Calculated properties

GaBN₂ (#156) by r2SCAN => hole effective mass m_h* harmonically averaged over directions 0.694 m_e